DFT results

Compound, Method, Remark, E_max(proposed path) − E(gas-phase reactant) [eV]
dissociation of adsorbed MoF₆ into adsorbed MoF₅ and F on Mo(321), RPBE//rev-vdW-DF2, "it probably has a faster way to split; no saddle, as the path falls straight to the products; a reactant or product has no intact minimum; further bonds break past the saddle", -2.21